Calculated properties

When Ag_{Zr} in zirconium monosulfide (P4/nmm) (substitution level 1/16) is calculated with r²SCAN+SOC, the density of states within about 0.4 eV of the Fermi level is 0.511 states/eV per atom.
When Cd2 Hf1 Mg1 (P4/mmm) is calculated with DFT-r2SCAN, the volume is 20.6 Å³/atom.
When the (11-20) surface of Hf2ZrTiN4 (R-3m) (6.3 Å film) is calculated with r²SCAN+rVV10 (remark: doubtful), the density of states within about 0.2 eV of the Fermi level is 0.511 states/eV per atom.
We ran DFT-PBEsol on Si substituting for P in Ba4Au2AsP (P2/m) (1 in 4) and found that its net spin moment of the cell is 1 μB and its largest spin moment on one atom is 0.568 μB.
We ran GLLB-SC on PbSn3Se4 (Pm) and found that its hole mass (harmonic mean over directions) is 0.158 m_e.
We ran DFT-r2SCAN on Lu_{Ta} in Ba2 La1 O6 Ta1 (R3̄) (substitution level 1/4) (remark: doubtful: the moment doesn't fit the electron count, so bands are partly filled on this k-mesh) and found that its calculated widest gap near the Fermi level is 3.733 eV and its calculated gap between filled and empty levels is 0.000 eV.
We ran DFT-HSE06 on Mg_{Zr} in 1T-zirconium(IV) telluride (P3̄m1) (substitution level 1/9) (remark: doubtful) and found that its density of states within about 0.4 eV of the Fermi level is 0.216 states/eV per atom.
When Li_{Ca} in Ca1 Cu2 O3 (Pmmn) (substitution level 1/8) is calculated with HISS (remark: doubtful: the cells may differ in a second way, such as a distortion that only some of them made, so their differences needn't come from the stated change), the density of states within about 0.4 eV of the Fermi level is 0.122 states/eV per atom.
When Au1 Cu1 Ni2 Te8 (C2/m) is calculated with MACE-MPA-0 (machine-learned potential), the bulk modulus is 22 GPa.
When Na_{Nb} in palmierite-type Ba₃Nb₂O₈ (substitution level 1/4) is calculated with r²SCAN+rVV10, the net spin moment of the cell is 4 μB and the largest spin moment on one atom is 0.976 μB.
We ran r²SCAN+rVV10 on Ti_{Nb} in caesium hexachloroniobate(V) (R3̄m) (substitution level 1/4) and found that its substitution energy is 0.75 eV.
When Ba1 Ir1 Rh1 Sn2 (P4/nmm) is calculated with r²SCAN+SOC (remark: doubtful: it includes the strain energy of another functional's geometry), the formation energy is -0.57 eV/atom.